ZnPt2Ge2 [P-3m1], at a pressure of 2 GPa | mTASK | average DOS within approximately ±0.2 eV of the Fermi level 0.358 states/eV per atom
Sn5AgSb4 [I4/mmm] | PET-OMat-S (machine-learned potential) (remark: without LO-TO splitting) | highest-frequency Γ mode without LO–TO splitting 128 1/cm
W5Nb4 [C2/m] | PET-OMat-S (machine-learned potential) | Voigt–Reuss–Hill shear modulus 73.57 GPa | Young's modulus (Voigt–Reuss–Hill average) 199.7 GPa | VRH Poisson's ratio 0.357 | longitudinal sound speed in the polycrystalline material 4.861 km s⁻¹ | transverse elastic wave velocity in the polycrystal 2.293 km s⁻¹ | Debye temperature from elastic wave velocities 298.6 K
scandia (Sc2O3) [R-3] | GGA-PBEsol | energy difference ΔE with respect to the C2/m phase 10.42 meV per atom
Rb3SbF6 [R3] | SevenNet-l3i5 (machine-learned potential) | Voigt–Reuss–Hill shear modulus 9.63 GPa | Young's modulus (Voigt–Reuss–Hill average) 25.69 GPa | elastic stiffness c11 46.62 GPa | elastic stiffness c12 26.60 GPa | elastic stiffness c13 17.69 GPa | elastic stiffness c33 27.95 GPa
Ca4Se3 [R-3m] | rMS-RPBEl | average DOS within approximately ±0.2 eV of the Fermi level 0.106 states/eV per atom
Au4Ge [P4/nbm] | optB88-vdW | average DOS within approximately ±0.2 eV of the Fermi level 0.212 states/eV per atom
CdAu4Hf [C2/m] | GAM | mean atomic volume 20 Å³/atom